Computed values

Task: estimate the r2SCAN+rVV10 result for a slab model of the cubic HfO2 (100) surface (Fm-3m, free-standing, 6 cation layers) (after adsorption of 2 H2O per 25 Å² on each of the two surfaces) (remark: not checked against measurements; the film left that phase as it relaxed, and what it became depends on the search; sensitive to the arrangement of H).
Answer: mean bond length of oxygen with 3 cation neighbours on the face of higher vacuum level E_vac 2.07 Å, ⟨q_Bader⟩ of O bound to 3 cations at the higher-E_vac surface -1.31 e, average cation–OH bond length for OH coordinated to 1 cation on the higher-vacuum-level face 2.11 Å, average Bader charge of OH bonded to 1 cation on the surface with the higher vacuum level -0.69 e, mean bond length of OH with 2 nearest-neighbour cations at the face of higher vacuum energy 2.14 Å and mean net charge per OH from Bader analysis (bound to 2 cations, higher-vacuum-level face) -0.67 e